Calculated properties

DFT (r2SCAN) predicts that V12CuGa3 [Pmmm] has a states at the Fermi level per eV per atom of its element (V 3d) of 1.11, a states at the Fermi level per eV per atom of its element (Cu 3d) of 0.22, a states at the Fermi level per eV per atom of its element (Ga 4s) of 0.018 and a states at the Fermi level per eV per atom of its element (Ga 4p) of 0.26. DFT (r2SCAN) predicts that CrPd12Bi3 [P4/mmm] has a states at the Fermi level per eV per atom of its element (Cr 3d) of 1.25, a states at the Fermi level per eV per atom of its element (Pd 4d) of 0.24, a states at the Fermi level per eV per atom of its element (Bi 6s) of 0.024 and a states at the Fermi level per eV per atom of its element (Bi 6p) of 0.33. DFT (r2SCAN) gives Pd4SiP [Pnma] a states at the Fermi level per eV per atom of its element (Pd 4d) of 0.25, a states at the Fermi level per eV per atom of its element (Si 3p) of 0.24 and a states at the Fermi level per eV per atom of its element (P 3p) of 0.53. DFT (r2SCAN) predicts that Mg2Rh5PtB2 [P4/mbm] has a states at the Fermi level per eV per atom of its element (Rh 4d) of 0.97, a states at the Fermi level per eV per atom of its element (Pt 5d) of 1.65 and a states at the Fermi level per eV per atom of its element (B 2p) of 0.15. DFT (r2SCAN) predicts that Ti4CoPd3 [P4/mmm] has a states at the Fermi level per eV per atom of its element (Ti 3d) of 1.22, a states at the Fermi level per eV per atom of its element (Co 3d) of 0.30 and a states at the Fermi level per eV per atom of its element (Pd 4d) of 0.28. DFT (r2SCAN) gives Ca3Cu2Ge4 [C2/m] a states at the Fermi level per eV per atom of its element (Ca 3d) of 0.35, a states at the Fermi level per eV per atom of its element (Cu 3d) of 0.13, a states at the Fermi level per eV per atom of its element (Ge 4s) of 0.016 and a states at the Fermi level per eV per atom of its element (Ge 4p) of 0.41. r2SCAN+rVV10 predicts that K8PaO6 [R-3] has a states at the Fermi level per eV per atom of its element (Pa 6d) of 0.004, a states at the Fermi level per eV per atom of its element (Pa 5f) of 0.015 and a states at the Fermi level per eV per atom of its element (O 2p) of 0.017. r2SCAN+rVV10 gives La6Co2Rh [P-31m] a states at the Fermi level per eV per atom of its element (La 5d) of 1.07, a states at the Fermi level per eV per atom of its element (La 4f) of 0.085, a states at the Fermi level per eV per atom of its element (Co 3d) of 0.28 and a states at the Fermi level per eV per atom of its element (Rh 4d) of 0.11.